Computed values

At the HSE level, oxygen interstitial close to the amorphous Al2O3/amorphous SiO2 interface (depth of 5.5 Å in amorphous Al2O3 from interface 2, 1 O neighbor(s) in charge state +2, 2 Al neighbor(s) in charge state -2) (remark: one site in one model; includes a wider rearrangement of the stack; the defect moves or rebonds away from this site; not converged with the cell's size; its depth differs with its charge; this method missed its lab check) shows a (0/-2) charge transition level above the a-Al2O3 VBM of 2.40 eV, a separation between the amorphous Al2O3 conduction-band edge and the 0/-2 trap level, E_C − E_t of 3.04 eV, a (0/-2) charge transition level above the a-SiO2 VBM of 2.89 eV and a separation between the amorphous SiO2 conduction-band edge and the 0/-2 trap level, E_C − E_t of 4.58 eV.